Compound; System; Functional; Remark; Switching barrier [meV per 10-atom cell]
a CuInP2S6-type monolayer of CuInP2S6; at +1% biaxial strain, uniform polarization reversal at fixed lattice; PBEsol; not checked against measurements; 232.54